Formula, Symmetry, Case, Functional, Result
SrBiO3, C2/c, -, r²SCAN, average electron effective mass 0.42 m_0
magnesium zinc tungsten nitride (MgZnW2N4), P-3m1, -, r²SCAN, elastic stiffness constant C11 604 GPa; elastic stiffness constant C12 189 GPa; elastic stiffness constant C13 112 GPa; elastic stiffness constant C33 539 GPa; elastic stiffness constant C44 94.0 GPa; elastic stiffness constant C14 12.4 GPa
AlB2-type MnB2, P6/mmm, -, r²SCAN, volume-normalised absorption cross-section of a small spherical particle in water over 400–700 nm 17 μm²/μm³; volume-normalised absorption cross-section of a small spherical particle in water over 700–1350 nm 5.4 μm²/μm³
La-Mg-Fe compound La12MgFe6, Im-3, -, r²SCAN, lanthanum electric field gradient (Vzz) -11.1 ×10²¹ V/m²; asymmetry parameter η of the La EFG tensor 0.17; abs(CQ) for La 55.3 MHz; highest La NQR frequency 11.8 MHz; magnesium electric field gradient (Vzz) -0.17 ×10²¹ V/m²; asymmetry parameter η of the Mg EFG tensor 0.26
Na5Cu3HAs4O16, P-1, -, r2SCAN+U, hydrogen electric field gradient (Vzz) 0.51 ×10²¹ V/m²; asymmetry parameter η of the H EFG tensor 0.30; abs(CQ) for H 0.035 MHz; highest H NQR frequency 0.029 MHz
C3H9Br3P2, P21/c, -, r2SCAN+rVV10, heat of formation -0.29 eV per atom
rubidium yttrium copper chloride (RbYCuCl5), C2/c, -, HSE, calculated E_gap 3.90 eV
cesium zinc manganese chloride (CsZnMnCl5), C2/c, -, HSE, calculated E_gap 4.93 eV
SbOF3, Immm, Mössbauer signal from 121Sb nuclei, r2SCAN+rVV10, antimony isomer shift referenced to InSb 9.63 mm/s; antimony nuclear quadrupole coupling e²Qq -14.70 mm/s; antimony electric field gradient (Vzz) 33.5 ×10²¹ V/m²; asymmetry parameter η of the Sb EFG tensor 0.15
YOS, Cmce, -, r²SCAN, shear modulus μ 54.0 GPa; Young's modulus 139 GPa; Poisson coefficient 0.29; ρ_calc 4.57 g/cc; bulk modulus of elasticity 108 GPa; elastic anisotropy index Aᵁ 1.0
rubidium iron sulfide (Rb4Fe2S5), P-1, -, HSE, calculated E_gap 2.53 eV
Ca-Au-Al compound CaAu11Al, C2/m, -, r²SCAN, electron occupation of the 5d subshell per gold atom 9.8; EF-referenced center of mass of the occupied Au 5d partial DOS -4.52 eV; electron occupation of the 3p subshell per aluminum atom 2.6; EF-referenced center of mass of the occupied Al 3p partial DOS -4.55 eV
Ca-Ag-Zn-Al compound Ca2Ag5Zn2Al, P4/mbm, -, r²SCAN, interband contribution to ε2 at 3 eV 4.0; interband contribution to ε2 at 5 eV 4.0
Nb-Ni-Ru-Rh compound NbNiRuRh, Pmmm, -, r²SCAN, N(EF) 0.76 per eV per atom
Ac, Fm-3m, -, r²SCAN, Ac 6d contribution to N(EF) in states per eV per Ac atom 1.60; Ac 5f contribution to N(EF) in states per eV per Ac atom 0.18
La-Ni-Au compound La3Ni2Au2, C2/m, -, r²SCAN, cell volume per atom 23.9 A^3/atom